First-principles data

| formula | case | method | remark | result |
|---|---|---|---|---|
| O vacancy with 2 N in place of 2 O beside it near the interface of orthorhombic Hf0.5Zr0.5O2(100) on amorphous Al2O3 | distance from interface 1 into the amorphous Al2O3: 0.0 Å | TASK | one site in one model; involves a charge at which two N have bonded as N2 or its anion; the defect moves or rebonds away from this site; a nearby site is lower; a lower state of another sort isn't counted; includes a wider rearrangement of the stack; its depth differs with its charge; the same calculation in HSE06 missed its lab check | trap level Et(+6/+4) referenced to EV of orthorhombic Hf0.5Zr0.5O2 1.82 eV |
| oxygen at an interstitial site near the junction of orthorhombic-phase Hf0.5Zr0.5O2(100) and amorphous SiO2 | 1.6 Å into the orthorhombic Hf0.5Zr0.5O2 from interface 2, bonded to 2 Hf + 1 O + 1 Zr at charge +2, bonded to 1 Hf + 2 Zr at charge -2 | r2SCAN | one site in one model; the same calculation in HSE06 missed its lab check | trap level Et(+1/0) referenced to EV of orthorhombic Hf0.5Zr0.5O2 0.36 eV |